Computed values

Crystal	Case	Theory	Remark	Ground-state q_Bader(Al) [e]	q_Bader(Al) with the core hole (hole charge included) [e]
AlN(0001) slab with three F adatoms per four first-layer Al atoms	surface Al atom (bonded to 3 N and F; 1.8 Å below the adsorbate-free surface's top heavy atom; Al-N 1.87 to 1.93 Å, Al-F 1.91 Å) beside intact adsorbed Hf(NMe2)4, θ = 1.00 nm⁻²	r2SCAN on r2SCAN+rVV10 geometries	the slab has an unscreened polarization field; partly dissociated, with a bond stretched by over 18%; a bond of the surface opens	2.43	2.66